RhPt12In3 (space group P4/mmm)
functional: r2SCAN
states at the Fermi level per eV per atom of its element (Rh 4d): 1.35
states at the Fermi level per eV per atom of its element (Pt 5d): 0.87
states at the Fermi level per eV per atom of its element (In 5s): 0.082
states at the Fermi level per eV per atom of its element (In 5p): 0.084

Rb4U3NpO12 (space group I4/mmm)
functional: r2SCAN+U
sizes of spin moments (with spin-orbit coupling, U): 0.85 μB
sizes of spin moments (with spin-orbit coupling, Np): 1.68 μB

YGaAl (space group C2/m)
functional: r2SCAN
mean Bader basin volume (Y): 16.8 Å³
mean Bader basin volume (Ga): 27.0 Å³
mean Bader basin volume (Al): 17.7 Å³

ScAs3S6 (space group P2_1/m)
functional: r2SCAN+rVV10
electron mass (along b): 0.20 m_e
electron mass (at 3° from c): 1.3 m_e
electron mass (at 3° from the normal to the bc plane): 1.6 m_e

SrPtZnGa (space group R3m)
functional: r2SCAN
absorption of a small sphere in water (400 to 700 nm): 38 μm²/μm³
absorption of a small sphere in water (700 to 1350 nm): 5.3 μm²/μm³

Rb3AcPu2O9 (space group P-3m1)
functional: r2SCAN
net moment: 0.00 μB/atom

C22H42Cl4N4Pd (space group C2/m)
functional: r2SCAN+rVV10
gap slope with pressure: 46.8 meV/GPa
calculated gap slope with log volume: -0.62 eV
calculated least direct gap slope with log volume: -0.60 eV
hydrostatic bulk modulus: 13.1 GPa

Y3Mg4Cu2 (space group C2/m)
functional: r2SCAN
states at the Fermi level per eV per atom of its element (Y 4d): 1.04
states at the Fermi level per eV per atom of its element (Cu 3d): 0.061